{"formula": "PbLa2Ti4O12", "sg": "I4/mmm", "xc": "HSE06", "calculated band gap including spin-orbit coupling [eV]": 3.09, "ρ [g cm⁻³]": 6.16, "signed distance to the hull of all other phases (positive above) [meV atom⁻¹]": 57}
{"formula": "NaAlSn5", "sg": "P1", "case": "temperature: 900, carriers: holes, doping: 19", "xc": "r2SCAN's bands with HSE06's correction to the gap (with spin-orbit coupling)", "calculated band gap including spin-orbit coupling [eV]": 0.77}
{"formula": "BaB2Se6", "sg": "Cmce", "case": "temperature: 300, bands: hse06, carriers: holes, doping: 19", "xc": "derived from HSE06 and from r2SCAN's bands fitted to HSE06's (with spin-orbit coupling)", "calculated band gap including spin-orbit coupling [eV]": 2.62}
{"formula": "PbS3", "sg": "P21/m", "xc": "derived from HSE06 and from r2SCAN's bands fitted to HSE06's (with spin-orbit coupling)", "calculated band gap including spin-orbit coupling [eV]": 0.43}
{"formula": "MgZnIn4Ge2N8", "sg": "Pm", "xc": "r2SCANh", "calculated band gap including spin-orbit coupling [eV]": 1.85, "signed distance to the hull of all other phases (positive above) [meV atom⁻¹]": 18}
{"formula": "MgBe7Te8", "sg": "C2", "case": "gap: HSE06, wavelength: 635, thickness: 500", "xc": "HSE06 (with r2SCAN's spin-orbit coupling added)", "calculated band gap including spin-orbit coupling [eV]": 2.45, "calculated offset of the smallest direct gap above the band gap in the presence of spin-orbit interaction [eV]": 0.00}
{"formula": "Ag2HgSiTe4", "sg": "I-4", "case": "temperature: 600, carriers: holes, doping: 19", "xc": "r2SCAN's bands with HSE06's correction to the gap (with spin-orbit coupling)", "calculated band gap including spin-orbit coupling [eV]": 0.91}
{"formula": "La14Ti12O45", "sg": "P1", "xc": "r2SCANh", "calculated band gap including spin-orbit coupling [eV]": 4.02, "ρ [g cm⁻³]": 6.17, "signed distance to the hull of all other phases (positive above) [meV atom⁻¹]": 34}
{"formula": "ZnInAl3As4Se", "sg": "R3m", "xc": "HSE06", "calculated band gap including spin-orbit coupling [eV]": 1.53, "signed distance to the hull of all other phases (positive above) [meV atom⁻¹]": 22}
{"formula": "Sm8Si4O14Te5Se", "sg": "I4_1/amd", "xc": "r2SCANh", "remark": "4f levels left out", "calculated band gap including spin-orbit coupling [eV]": 2.63}
{"formula": "β-B2O3", "case": "temperature: 300, bands: hse06, carriers: electrons, doping: 19", "experiment": "B2O3 (phase not stated): band gap = 9.0 eV", "xc": "derived from HSE06 and from r2SCAN's bands fitted to HSE06's (with spin-orbit coupling)", "calculated band gap including spin-orbit coupling [eV]": 10.63}
{"formula": "Ba3Y2ScTi3N9", "sg": "C2/c", "xc": "HSEsol", "calculated band gap including spin-orbit coupling [eV]": 2.34, "ρ [g cm⁻³]": 5.62, "signed distance to the hull of all other phases (positive above) [meV atom⁻¹]": 75}
{"formula": "Li2Tl12TiNb6O24", "sg": "C2/m", "xc": "HSE06", "calculated band gap including spin-orbit coupling [eV]": 3.13, "ρ [g cm⁻³]": 6.06, "signed distance to the hull of all other phases (positive above) [meV atom⁻¹]": 42}
{"formula": "AgGaSi2As2P2", "sg": "C2", "case": "temperature: 300, carriers: holes, doping: 19", "xc": "r2SCAN's bands with HSE06's correction to the gap (with spin-orbit coupling)", "calculated band gap including spin-orbit coupling [eV]": 1.21}
{"formula": "GdAu3O6", "sg": "I4_1/a", "xc": "HSE06", "calculated band gap including spin-orbit coupling [eV]": 2.94, "ρ [g cm⁻³]": 10.12, "signed distance to the hull of all other phases (positive above) [meV atom⁻¹]": 31}
{"formula": "Tl2Mo4O13", "sg": "R3", "xc": "r2SCAN+U", "calculated band gap including spin-orbit coupling [eV]": 2.07}
{"formula": "InGaO3", "sg": "R3c", "case": "temperature: 300, carriers: electrons, doping: 19", "experiment": "InGaO3 (β-Ga2O3 type, C2/m): band gap = 3.3 eV (approximate)", "xc": "r2SCAN's bands with HSE06's correction to the gap (with spin-orbit coupling)", "calculated band gap including spin-orbit coupling [eV]": 3.40}
{"formula": "SnGeO3", "sg": "R-3", "case": "temperature: 300, carriers: holes, doping: 19", "xc": "r2SCAN's bands with HSE06's correction to the gap (with spin-orbit coupling)", "calculated band gap including spin-orbit coupling [eV]": 2.80}
{"formula": "K4BaZn6P6", "sg": "P312", "xc": "HSE06", "calculated band gap including spin-orbit coupling [eV]": 1.61}
{"formula": "Sn4Ge4SeS7", "sg": "Pm", "xc": "HSE06", "calculated band gap including spin-orbit coupling [eV]": 1.34}
{"formula": "Te3S", "sg": "P3_121", "case": "temperature: 300, carriers: electrons, doping: 19", "xc": "r2SCAN's bands with HSE06's correction to the gap (with spin-orbit coupling)", "calculated band gap including spin-orbit coupling [eV]": 1.04}
{"formula": "Rh3(AsO4)(PO4)2", "sg": "Cmcm", "xc": "HSE06", "calculated band gap including spin-orbit coupling [eV]": 2.43}
{"formula": "TlScZr3Ti4O16", "sg": "P1", "xc": "r2SCANh", "calculated band gap including spin-orbit coupling [eV]": 4.87, "ρ [g cm⁻³]": 3.94, "signed distance to the hull of all other phases (positive above) [meV atom⁻¹]": 103}
{"formula": "Zn3Ge2Te5", "sg": "R3m", "xc": "HSE06", "calculated band gap including spin-orbit coupling [eV]": 1.35}